crystal & system & functional & remark & root-mean-square radius of the excess electron's orbital at the optimized anion geometry [Å] \\
\hline
gaseous Sn(SiH3)4 & name: tetrakis(silyl)tin & ωB97M-V//ωB97X-D3(BJ) & - & 2.8 \\
gaseous Al(vinyl)2 & name: divinylaluminium & ωB97M-V//ωB97X-D3(BJ) & - & 2.1 \\
gaseous ZrF4(PH3) & name: tetrafluoro(phosphine)zirconium & ωB97M-V//ωB97X-D3(BJ) & - & 2.1 \\
gaseous SnH3(SiMe3) & name: trihydrido(trimethylsilyl)tin & ωB97M-V//ωB97X-D3(BJ) & the ion is at best metastable & 2.6 \\
gaseous AlMe(SiH3) & name: methyl(silyl)aluminium & ωB97M-V//ωB97X-D3(BJ) & - & 2.3 \\
gaseous Ge(O)Me2 & name: dimethyloxogermanium & ωB97M-V//ωB97X-D3(BJ) & - & 2.0 \\
gaseous AlMe2 & name: dimethylaluminium & ωB97M-V//ωB97X-D3(BJ) & - & 2.2 \\
gaseous InMe2(NHMe) & name: dimethyl(methylamido)indium & ωB97M-V//ωB97X-D3(BJ) & - & 2.4 \\
gaseous GaMe2(SH) & name: dimethyl(sulfanyl)gallium & ωB97M-V//ωB97X-D3(BJ) & - & 2.3 \\
gaseous SiMe2(OEt) & name: ethoxodimethylsilicon & ωB97M-V//ωB97X-D3(BJ) & - & 1.9 \\
gaseous GaHMeCl & name: chlorohydrido(methyl)gallium & ωB97M-V//ωB97X-D3(BJ) & - & 2.1 \\